Computed values

At the r²SCAN level, In9Mg2Ca3 (#71) shows an interband ε2 at 0.5 eV of 70, an interband ε2 at 0.75 eV of 36, an interband ε2 at 1 eV of 33, an interband ε2 at 1.25 eV of 30, an interband ε2 at 1.5 eV of 33 and an interband ε2 at 2 eV of 33.
According to r²SCAN, Y2Co5Ni5 (Pmmm) has a cell volume per atom of 13.6 Å3/atom.